DFT results

cubic PbS(100) covered by orthorhombic SiS₂(010) was studied in r2SCAN+rVV10, where its W_sep equals 0.225 J m-2, its shortest interatomic distance across the interface equals 3.43 Å and its interface dipole equals -0.0685 eV.
Within r2SCAN+rVV10, Imm2 Cu2SnTe3(010) on Pm-3m PrMg(100) is found to have a W_sep of 2.38 J m-2, a shortest interatomic distance across the interface of 2.65 Å and a contact potential difference Φ(Cu₂SnTe₃) − Φ(PrMg) of 1.99 eV.
Within r2SCAN+rVV10, Fm-3m Cu(111) on P21/c PrCuS2(001) (remark: this method failed a lab check: work of separation) is found to have a W_sep of 1.31 J m-2.
rhombohedral KErTe₂(0001) covered by tetragonal SnO(001) was studied in r2SCAN+rVV10, where its W_sep equals 0.211 J m-2, its shortest interatomic distance across the interface equals 3.67 Å and its interface dipole equals 1.83 eV.
Pm-3m SrTiO3(100) on Pnma CuSbS2(001) was studied in r2SCAN+rVV10, where its W_sep equals 0.625 J m-2, its shortest interatomic distance across the interface equals 1.93 Å and its interface dipole equals -1.45 eV.
Within r2SCAN+rVV10, P4/mmm FePt(101) on P42/mnm FeF2(101) (remark: this method failed a lab check: work of separation) is found to have a W_sep of 1.51 J m-2.
Within r2SCAN+rVV10, TiO₂(100) (P4₂/mnm) covered by trirutile MgSb₂O₆(100) is found to have a W_sep of 2.85 J m-2, a shortest interatomic distance across the interface of 1.91 Å and an interface dipole of 0.825 eV.
Within r2SCAN+rVV10, I4/mmm MoSi2(001) on R-3c InF3(10-11) (remark: this method failed a lab check: work of separation) is found to have a W_sep of 1.88 J m-2.
Within r2SCAN+rVV10, trigonal CuScS₂(112̄0) covered by monoclinic Ag₂SiS₃(101̄) is found to have a W_sep of 0.597 J m-2, a shortest interatomic distance across the interface of 2.21 Å and an interface dipole of 0.673 eV.
Within r2SCAN+rVV10, sulvanite-type Cu₃VSe₄(110) covered by orthorhombic LaGaO₃(100) is found to have a W_sep of 0.936 J m-2, a shortest interatomic distance across the interface of 1.92 Å and an interface dipole of 0.0722 eV.
Within r2SCAN+rVV10, Cd(0001) on HfGeO4(001) (scheelite structure) (remark: this method failed a lab check: a work of adhesion's change between two substrates) is found to have a W_sep of 0.500 J m-2, a W_ad (capped at 2γ_metal) of 0.497 J m-2 and a Young's contact angle of 85.3 °.
tetragonal CuGaS₂(103) covered by β-SiB₃(010), coincidence cell 2 was studied in r2SCAN+rVV10, where its W_sep equals 1.80 J m-2, its shortest interatomic distance across the interface equals 1.92 Å and its interface dipole equals -0.0965 eV.
P3121 BaZnO2(10-10) on P63/mmc WSe2(0001) was studied in r2SCAN+rVV10, where its W_sep equals 0.410 J m-2, its shortest interatomic distance across the interface equals 2.71 Å and its interface dipole equals 0.352 eV.
Within r2SCAN+rVV10, orthorhombic AlInN₂(010) [wurtzite (10-10)] covered by monoclinic Nb₂O₅(100) is found to have a W_sep of 1.27 J m-2, a shortest interatomic distance across the interface of 2.10 Å and an interface dipole of 1.41 eV.
Within r2SCAN+rVV10, hexagonal K₃Bi(101̄0) covered by rhombohedral RbLaO₂(0001) is found to have a W_sep of 0.543 J m-2, a shortest interatomic distance across the interface of 2.61 Å and an interface dipole of -1.50 eV.
Within r2SCAN+rVV10, cubic MgS(100) covered by trigonal SrZn₂P₂(0001), coincidence cell 2 is found to have a W_sep of 0.705 J m-2, a shortest interatomic distance across the interface of 2.48 Å and an interface dipole of 0.847 eV.